Computed values

We ran r2SCAN+rVV10 on Ga incorporated on the Al sublattice in NiAs-type aluminum arsenide (1 in every 24 substituted) and found that its density of states within about 0.4 eV of the Fermi energy is 0.192 states/eV per atom.
We ran AM05 on SrCa11 (P4/mmm) and found that its density of states within about 0.4 eV of the Fermi energy is 1.128 states/eV per atom.
When Hf incorporated on the Ta sublattice (site 3 of 3) in Ta3TiVC5 (R3m, No. 160) (1 in every 12 substituted) is calculated with HSE03 (remark: doubtful: the cells may differ in a second way, such as a distortion that only some of them made, so their differences needn't come from the stated change), the density of states within about 0.4 eV of the Fermi energy is 0.255 states/eV per atom.
When GdMnSi (P4/nmm, No. 129) is calculated with BEEF-vdW, the density of states within about 0.4 eV of the Fermi energy is 0.776 states/eV per atom, the DOS spin polarization near EF is -17.05 % and the highest spin moment of any atom is 6.907 μB.
When MnFe2Rh9 (P4/mmm) is calculated with DFT (PBEsol) (remark: not the ground state), the density of states within about 0.4 eV of the Fermi energy is 1.212 states/eV per atom, the DOS spin polarization near EF is 29.10 % and the highest spin moment of any atom is 2.895 μB.
When Cu incorporated on the In sublattice (6-fold site) in In3Se4 (R-3m, No. 166) (1 in every 12 substituted) is calculated with DFT (r2SCAN) (remark: doubtful), the density of states within about 0.4 eV of the Fermi energy is 0.131 states/eV per atom.
We ran DFT (PBEsol) on Ti2PdGe2 (P4/mbm, No. 127) and found that its density of states within about 0.4 eV of the Fermi energy is 0.678 states/eV per atom, its GH is 82.35 GPa, its VRH-averaged elastic modulus E is 209.6 GPa, its elastic modulus C11 is 258.9 GPa, its elastic modulus C12 is 112.4 GPa and its elastic modulus C13 is 112.8 GPa.
When Co4SiGe3 (Cm) is calculated with DFT (PBEsol), the density of states within about 0.4 eV of the Fermi energy is 0.672 states/eV per atom and the E_mix (ref. CoGe and CoSi, both C2/m) is 17.96 meV atom⁻¹.
When HfTa4N4 (I4/m, No. 87) is calculated with DFT (PBEsol), the density of states within about 0.4 eV of the Fermi energy is 0.404 states/eV per atom.
We ran AM05 on AgCu2I4 (C2, No. 5) and found that its density of states within about 0.4 eV of the Fermi energy is 0.779 states/eV per atom.
When Sr incorporated on the Ba sublattice (site 2 of 3) in Ba5La3S8 (R-3m, No. 166) (1 in every 10 substituted) is calculated with DFT (r2SCAN), the density of states within about 0.4 eV of the Fermi energy is 0.342 states/eV per atom.
We ran BEEF-vdW on Sr4Ir4Ga2SiGe (I4mm, No. 107) and found that its density of states within about 0.4 eV of the Fermi energy is 0.495 states/eV per atom and its E_mix (ref. Sr2Ir2GaGe and Sr2Ir2GaSi, both P4mm) is -0.739 meV atom⁻¹.
We ran DFT (PBEsol) on Fe7Co5PdNi (P4mm) and found that its density of states within about 0.4 eV of the Fermi energy is 0.921 states/eV per atom, its DOS spin polarization near EF is -62.73 %, its GH is 70.06 GPa, its VRH-averaged elastic modulus E is 189.2 GPa, its elastic modulus C11 is 281.2 GPa and its elastic modulus C12 is 144.5 GPa.
When a neutral Ge vacancy (4-fold site) in Sr2Zn4AlGe3 (P-4m2) (30-atom cell) is calculated with BEEF-vdW, the density of states within about 0.4 eV of the Fermi energy is 0.263 states/eV per atom.
When a neutral vacancy on the Si sublattice (site 4 of 4) in Co5Ni3Si4 (Pm, No. 6) (24-atom supercell) is calculated with hybrid DFT (HSE06), the density of states within about 0.4 eV of the Fermi energy is 0.259 states/eV per atom, the DOS spin polarization near EF is -7.55 %, the net spin magnetisation per cell is 14.35 μB and the highest spin moment of any atom is 1.839 μB.
We ran LAK on Cu incorporated on the Cr sublattice in C15 NbCr2 (Fd-3m, No. 227) (1 in every 16 substituted) (remark: doubtful: the average over energy may be far from the value at the Fermi level itself, and can even change the other way) and found that its density of states within about 0.4 eV of the Fermi energy is 0.901 states/eV per atom.
When In substituting for Al in RuCu3Al4 (P4/mmm) (1 in 16) is calculated with DFT (r2SCAN), the density of states within about 0.4 eV of the Fermi energy is 0.329 states/eV per atom.
We ran hybrid DFT (HSE06) on Sr2PdAg3Ga4 (P-4m2, No. 115) and found that its density of states within about 0.4 eV of the Fermi energy is 0.427 states/eV per atom.
We ran r2SCAN+rVV10 on Mn3Fe2Ge3 (P63/mcm) and found that its density of states within about 0.4 eV of the Fermi energy is 0.458 states/eV per atom, its DOS spin polarization near EF is -34.16 % and its highest spin moment of any atom is 3.534 μB.
When BaGa2Ge2 (Cmcm) is calculated with OFR2, the density of states within about 0.4 eV of the Fermi energy is 0.167 states/eV per atom.
When Sc4InC2S (P-6m2, No. 187) is calculated with hybrid DFT (HSE06), the density of states within about 0.4 eV of the Fermi energy is 0.162 states/eV per atom.
When Ni incorporated on the Mn sublattice in L12 MnPt3 (1 in every 8 substituted) is calculated with OFR2, the density of states within about 0.4 eV of the Fermi energy is 0.890 states/eV per atom and the highest spin moment of any atom is 3.833 μB.
When Co incorporated on the Ni sublattice in B20 nickel monosilicide (25% Co doping) is calculated with WC, the density of states within about 0.4 eV of the Fermi energy is 0.315 states/eV per atom.
We ran TM on RuAg6Pd2 (Immm, No. 71) and found that its density of states within about 0.4 eV of the Fermi energy is 0.637 states/eV per atom, its DOS spin polarization near EF is -42.55 % and its highest spin moment of any atom is 1.577 μB.
When neutral antisite Au on the Zn sublattice in SrAuZn2Ga (I4mm, No. 107) (25-atom supercell) is calculated with hybrid DFT (HSE06), the density of states within about 0.4 eV of the Fermi energy is 0.392 states/eV per atom.
We ran DFT (LDA) on W incorporated on the Ir sublattice in L12 TiIr3 (16.7% W doping) and found that its density of states within about 0.4 eV of the Fermi energy is 0.816 states/eV per atom.
When Si incorporated on the Ge sublattice in Pt2PdGe (Fmmm, No. 69) (1 in every 8 substituted) is calculated with DFT (r2SCAN), the density of states within about 0.4 eV of the Fermi energy is 0.330 states/eV per atom.
When ordered Ta0.5Nb0.5W3 (P4/mmm, No. 123) is calculated with OFR2, the density of states within about 0.4 eV of the Fermi energy is 0.411 states/eV per atom.
We ran DFT (PBEsol) on Fe incorporated on the Ti sublattice in Cr3Si-type Ti3Pt (1 in every 24 substituted) and found that its density of states within about 0.4 eV of the Fermi energy is 1.110 states/eV per atom, its DOS spin polarization near EF is 0.15 %, its net spin magnetisation per cell is 0.418 μB and its highest spin moment of any atom is 0.958 μB.
When W incorporated on the Si sublattice in tantalum disilicide (TaSi2) (P3212, No. 153) (1 in every 18 substituted) is calculated with rev-vdW-DF2, the density of states within about 0.4 eV of the Fermi energy is 0.338 states/eV per atom.
We ran r2SCAN+D3(BJ) on a neutral vacancy on the W sublattice (site 2 of 3) in NbW3S3Se5 (Cm, No. 8) (24-atom supercell) (remark: doubtful: the cell, or its vacuum, may be too small for this result) and found that its density of states within about 0.4 eV of the Fermi energy is 0.141 states/eV per atom.
We ran DFT (PBEsol) on vanadium incorporated on the W sublattice in W4Mo5 (I4/mmm, No. 139) (12.5% V doping) and found that its density of states within about 0.4 eV of the Fermi energy is 0.561 states/eV per atom.